1. Mg2 Pd3 Zn1 (space group No. 123): MACE-MPA-0 (machine-learned potential) (remark: doubtful: it relaxed to a cell whose proportions differ from the given one's by over 8%) bulk modulus 98 GPa
2. AlGaNb2O8 (space group Cm): PET-MAD-S 1.6 (machine-learned potential) bulk modulus 178 GPa
3. Ru1 Ta1 W1 (space group No. 38): DFT-PBEsol bulk modulus 276 GPa
4. Cr7Al2 (space group P-3m1): DFT (r2SCAN) bulk modulus 226 GPa
5. Pd1 Sc1 Si1 (space group No. 194): N12 bulk modulus 144 GPa
6. SrPbF6 (space group R-3): DFT-PBEsol bulk modulus 44 GPa
7. Cu1 Ge1 Ta1 (space group No. 139): PET-OMat-S (machine-learned potential) bulk modulus 171 GPa
8. KNa2TlCl4 (space group P2/m): DFT-PBEsol bulk modulus 23 GPa
9. ordered LuBr0.5Cl0.5I2 (space group No. 6): rVV10 bulk modulus 17 GPa
10. C3 W2 Zr2 (space group No. 166): PET-OMat-S (machine-learned potential) bulk modulus 246 GPa
11. Al1 Ge1 Mn2 (space group No. 107): DFT-PBEsol bulk modulus 168 GPa
12. ordered Cd0.75Hg0.25S0.5Se0.5 (space group No. 160): DFT-PBEsol bulk modulus 56 GPa
13. Al2 B2 P3 Sb1 (space group No. 160): PET-OMAD-S (machine-learned potential) bulk modulus 97 GPa
14. K1 La1 O6 Si2 (space group No. 225): BEEF-vdW bulk modulus 205 GPa
15. Mn1 P2 Rh1 Sr1 (space group No. 119): DFT (r2SCAN) bulk modulus 92 GPa
16. Ag1 Ca1 Sb1 Sr1 (space group No. 216): DFT-PBEsol bulk modulus 41 GPa